DFT results

When Sm2CuGe2O8 (Cm) is calculated with r2SCAN, the D_calc is 6.53 g/cm³ and the energy relative to the most stable decomposition products is -13 meV/atom.